Simulation summary

Within r²SCAN, Al2SSe2 in Cc (ε_biax = -1% in the (010) plane) is found to have a longest distance from Se to its first shell of neighbours of 2.435 Å and a strain normal to the (010) plane of 0.577 %.